Si (P6_3/mmc), hexagonal-diamond structure, in shear on (0001) along [2-1-10], other stresses relaxed / r²SCAN (remark: on a coarse k-mesh that may miss the band edges) / band-gap energy at the highest point of the r2SCAN stress–strain curve: 0.00 eV
zinc-blende InP (F-43m), Cd on In's site next to Cd on In's site, charge -1, spin 1/2, about C2v symmetry, nucleus: In with 4 P at 2.54 to 2.57 Å, 4.88 Å from the atom with the most spin, mean of 4 alike / DD-PBE0 on HSE06 geometries (remark: probably depends on the cell's size; the isotropic part lacks core polarization) / indium-115 isotropic HFC constant: -27.2 MHz / ¹¹⁵In anisotropic HF coupling A_aniso (A∥ = A_iso + 2A_aniso): -0.65 MHz
gas-phase dissociation MoCl(NCMe)⁻ (rearranged) → Mo(NCMe)⁻ + Cl, NCMe: acetonitrile / ωB97M-V//ωB97X-D3(BJ) (remark: not checked against measurements; the ion may have a lower form; a ground state's spin is unsure) / fragmentation energy at 0 K: 5.47 eV
reaction MoBr4(g) + SiH3N(CH3)2(g) → Mo(N(CH3)2)Br3(g) + SiH3Br(g) (ligand exchange) / transition-state theory with Eckart tunneling on r2SCAN-D4//ωB97X-D3(BJ) (remark: not checked against measurements; a lower saddle may exist; overstated, as the saddle lies below the reactants) / log10(k_∞/cm³ molecule⁻¹ s⁻¹) at 100 °C: -17.7 / log10(k_∞/cm³ molecule⁻¹ s⁻¹) at 200 °C: -17.2 / log10(k_∞/cm³ molecule⁻¹ s⁻¹) at 300 °C: -16.8 / log10(k_∞/cm³ molecule⁻¹ s⁻¹) at 400 °C: -16.6
non-crystalline In-Zn oxide of metal composition In:Zn = 5:1, Zn atom (bonded to 3 O; to 4 O without the defect; 2.51 Å from the defect) at interstitial H (charge -1; as a hydroxyl; nearest metals Zn at 2.4 Å, Zn at 2.4 Å, Zn at 2.5 Å, In at 2.5 Å and In at 3.1 Å) / r²SCAN (remark: not checked against measurements; a learned potential made the glass; metals trap two of the electrons, and in HSE06 such forms are almost never as stable as charge +1; includes a lasting rearrangement of the glass; without the cell's charged background, about 0.2 eV higher per unit of positive charge; with the core hole its sign may differ) / initial-state ΔBE(Zn 1s) vs. the Zn mean in the defect-free film: 0.86 eV / Zn 1s binding energy shift without final-state effects, relative to the same atom in the absence of the defect: 0.64 eV
vacancy-compensated Ca-doped Hf0.75Zr0.25O2 (monoclinic, P21/c) with 6.25% Ca on cation sites and 3.12% vacancies on O sites, fully relaxed, single Hf23Zr7Ca2O62 SQS / r2SCAN+rVV10 (remark: not checked against measurements) / shortest pseudocubic lattice parameter: 5.116 Å / intermediate pseudocubic lattice parameter: 5.208 Å / longest pseudocubic lattice parameter: 5.285 Å
α-cristobalite SiO2(101) with 4.9 single silanols per nm², reaction O-AlMeCl* + O3 → O-AlCl(CH2-OOOH)* (oxidant's insertion; following O-H* + AlMe2Cl → O-AlMeCl* + CH4; the grafted Al is bonded to one O and one OH of the surface), 1.63 nm² cell / transition-state theory on HSE06-D3(BJ)//r2SCAN+rVV10 (remark: not checked against measurements; one determinant describes ozone poorly; the saddle may be that of another motion) / log10 of the surface reaction rate constant in s⁻¹, starting from the adsorbed state, at 300 °C: 7.6 / log10 of the surface reaction rate constant in s⁻¹, starting from the adsorbed state, at 400 °C: 8.3
amorphous In-Ga-Zn oxide (In:Ga:Zn = 1:4:1), O atom (neighbours Ga at 1.86 Å (which has 4 O), Ga at 1.89 Å (5 O), In at 2.08 Å (4 O); 3.21 Å from the defect) at an O vacancy holding one H (charge 0; as H on metal; the missing O was bonded to 1 In and 2 Ga; nearest metals Ga at 1.7 Å, Ga at 2.1 Å, In at 3.0 Å, Ga at 3.2 Å and Ga at 3.3 Å) / HSE06 on r2SCAN geometries (remark: not checked against measurements; a learned potential made the glass; it may ionize in a larger cell; this form is never the stable one in HSE06) / one-third of the trace of the ¹⁷O hyperfine tensor: -55.3 MHz / smallest-magnitude ¹⁷O A-tensor principal component: -45.3 MHz / ¹⁷O hyperfine principal value (intermediate in magnitude): -45.6 MHz / principal ¹⁷O HFCC (largest in magnitude): -75.0 MHz